Simulation summary

Calculations on the dissociation of adsorbed SiClF3 into adsorbed SiF3 and Cl on Si/Ti-terminated C54 TiSi2(131) (a < b < c setting) with optB88-vdW//rev-vdW-DF2 (remark: not checked against measurements) yield a reaction energy relative to isolated adsorbed species, without coadsorbate interactions of -1.86 eV.